{"compound": "TiSi2 (010) [Cmcm] on top of FeAl6 (111)", "method": "r2SCAN+rVV10", "work of separation W_sep [J m-2]": 2.96, "shortest interatomic distance across the interface [Å]": 2.51, "contact potential difference V_CPD [eV]": -0.08}